Computed values

When the In-for-Si substitution at plane 4, site 8 (4-fold coordinated by Si) in wide sample 9 of the a-Ti₀.₅₀Si₀.₅₀-on-Si contact is calculated with r²SCAN (VASP, relaxed), the segregation energy from the bulk is -0.658 eV, the shift of the electron barrier is 0.329 eV and the volume added by the dopant is 8.48 Å³.
We ran BEEF-vdW (VASP, free layers: 2, k points: 12, layers: 4) on oxygen on V(110) and found that its O adsorption energy at 1/4 ML is -4.89 eV and its change in work function at 1/4 ML is -0.038 eV.